First-principles data

r2SCAN run on PaSc3 (P-6m2) finished: net magnetization = 0.3 μ_B/atom